Calculated properties

Hf8C3N2 in R-3m, #166; r2SCAN meta-GGA; K0 187 GPa
ScV2O6 in Cm; r2SCAN+U with independent particles and r2SCAN+U's gap; variation of the optical absorption onset with polarisation 0.06 eV; IPA optical dielectric constant 5.40; α at λ = 589 nm 4.08 per μm; photovoltaic efficiency limit for an absorber thickness of 30 nm 2.34 %